{"formula": "Ca₂PdAg", "sg": "P2₁/m", "xc": "DFT (r2SCAN)", "hyperbolic bandwidth [eV]": 0.00, "interband ε2 averaged over 800–2500 nm": 20}
{"formula": "ScRuCuZn", "sg": "Pmmm", "xc": "DFT (r2SCAN)", "hyperbolic bandwidth [eV]": 0.00, "interband ε2 averaged over 800–2500 nm": 43}
{"formula": "Ca₃Mg₄", "sg": "I4/mmm", "xc": "DFT (r2SCAN)", "hyperbolic bandwidth [eV]": 0.00, "interband ε2 averaged over 800–2500 nm": 32}
{"formula": "CaAlSn", "sg": "P6₃/mmc", "xc": "DFT (r2SCAN)", "hyperbolic bandwidth [eV]": 0.00, "interband ε2 averaged over 800–2500 nm": 5.8}
{"formula": "PtTi₃N₂", "sg": "P6₃/mmc", "xc": "DFT (r2SCAN)", "hyperbolic bandwidth [eV]": 0.00, "interband ε2 averaged over 800–2500 nm": 51}
{"formula": "Ca3AuAl3", "sg": "C2/m", "xc": "DFT (r2SCAN)", "hyperbolic bandwidth [eV]": 0.00, "interband ε2 averaged over 800–2500 nm": 31}
{"formula": "Ca₃Cu₃Ga₈", "sg": "Immm", "xc": "DFT (r2SCAN)", "hyperbolic bandwidth [eV]": 0.00, "interband ε2 averaged over 800–2500 nm": 35}
{"formula": "Ca3Mg7Pt4", "sg": "C2/m", "xc": "DFT (r2SCAN)", "hyperbolic bandwidth [eV]": 0.00, "interband ε2 averaged over 800–2500 nm": 44}
{"formula": "AuSb2As", "sg": "Cm", "xc": "DFT (r2SCAN)", "hyperbolic bandwidth [eV]": 0.00, "interband ε2 averaged over 800–2500 nm": 50}
{"formula": "Ta₅W₄Cu", "sg": "P4/mmm", "xc": "DFT (r2SCAN)", "hyperbolic bandwidth [eV]": 0.00, "interband ε2 averaged over 800–2500 nm": 46}
{"formula": "La4YAu5", "sg": "P4/mmm", "xc": "DFT (r2SCAN)", "hyperbolic bandwidth [eV]": 0.00, "interband ε2 averaged over 800–2500 nm": 26}
{"formula": "Ca₂RhAgC", "sg": "P4/mmm", "xc": "DFT (r2SCAN)", "hyperbolic bandwidth [eV]": 0.00, "interband ε2 averaged over 800–2500 nm": 18}
{"formula": "Mg₆ZnGa₂", "sg": "C2/m", "xc": "DFT (r2SCAN)", "hyperbolic bandwidth [eV]": 0.00, "interband ε2 averaged over 800–2500 nm": 67}
{"formula": "Zr₃NiPdAuZn₃", "sg": "P6̄", "xc": "DFT (r2SCAN)", "hyperbolic bandwidth [eV]": 0.00, "interband ε2 averaged over 800–2500 nm": 33}
{"formula": "TaNbV2Ni2", "sg": "Amm2", "xc": "DFT (r2SCAN)", "hyperbolic bandwidth [eV]": 0.00, "interband ε2 averaged over 800–2500 nm": 65}
{"formula": "Sc6Ir5Cu", "sg": "Immm", "xc": "DFT (r2SCAN)", "hyperbolic bandwidth [eV]": 0.00, "interband ε2 averaged over 800–2500 nm": 54}
{"formula": "SnBi₂Se", "sg": "P2₁/m", "xc": "r²SCAN+rVV10", "hyperbolic bandwidth [eV]": 1.09, "interband ε2 averaged over 800–2500 nm": 26}
{"formula": "Mg3Zn3Al8", "sg": "Immm", "xc": "DFT (r2SCAN)", "hyperbolic bandwidth [eV]": 0.00, "interband ε2 averaged over 800–2500 nm": 73}
{"formula": "Ba₃Rh₂Ga₄", "sg": "C2/m", "xc": "DFT (r2SCAN)", "hyperbolic bandwidth [eV]": 0.00, "interband ε2 averaged over 800–2500 nm": 33}
{"formula": "Au₇InGe₂", "sg": "I4/mmm", "xc": "DFT (r2SCAN)", "hyperbolic bandwidth [eV]": 0.00, "interband ε2 averaged over 800–2500 nm": 36}
{"formula": "Hf₂Rh₅Pt", "sg": "Pbam", "xc": "DFT (r2SCAN)", "hyperbolic bandwidth [eV]": 0.00, "interband ε2 averaged over 800–2500 nm": 37}
{"formula": "ScAg₂Sn", "sg": "Pmmn", "xc": "DFT (r2SCAN)", "hyperbolic bandwidth [eV]": 0.00, "interband ε2 averaged over 800–2500 nm": 34}
{"formula": "Y₂MgPt₄Al₃", "sg": "P4̄m2", "xc": "DFT (r2SCAN)", "hyperbolic bandwidth [eV]": 0.00, "interband ε2 averaged over 800–2500 nm": 40}
{"formula": "Sc3TiC2Se2", "sg": "P3m1", "xc": "DFT (r2SCAN)", "hyperbolic bandwidth [eV]": 0.17, "interband ε2 averaged over 800–2500 nm": 5.7}
{"formula": "Cu3AuZn2", "sg": "C2/c", "xc": "DFT (r2SCAN)", "hyperbolic bandwidth [eV]": 0.00, "interband ε2 averaged over 800–2500 nm": 26}
{"formula": "Mg₃CuAu₂", "sg": "Cmmm", "xc": "DFT (r2SCAN)", "hyperbolic bandwidth [eV]": 0.00, "interband ε2 averaged over 800–2500 nm": 30}
{"formula": "ScAuZn", "sg": "P6̄m2", "xc": "DFT (r2SCAN)", "hyperbolic bandwidth [eV]": 0.00, "interband ε2 averaged over 800–2500 nm": 40}
{"formula": "Sc₅ZrRh₆", "sg": "Cmmm", "xc": "DFT (r2SCAN)", "hyperbolic bandwidth [eV]": 0.00, "interband ε2 averaged over 800–2500 nm": 30}
{"formula": "Sr₃Ni₂In₃", "sg": "C2/m", "xc": "DFT (r2SCAN)", "hyperbolic bandwidth [eV]": 0.00, "interband ε2 averaged over 800–2500 nm": 32}
{"formula": "La3Au4Al7", "sg": "C2/m", "xc": "DFT (r2SCAN)", "hyperbolic bandwidth [eV]": 0.00, "interband ε2 averaged over 800–2500 nm": 46}
{"formula": "Mg3Rh2Cu3", "sg": "Pmmm", "xc": "DFT (r2SCAN)", "hyperbolic bandwidth [eV]": 0.00, "interband ε2 averaged over 800–2500 nm": 37}
{"formula": "Ba₅AuIn₄", "sg": "P4/mmm", "xc": "DFT (r2SCAN)", "hyperbolic bandwidth [eV]": 0.00, "interband ε2 averaged over 800–2500 nm": 27}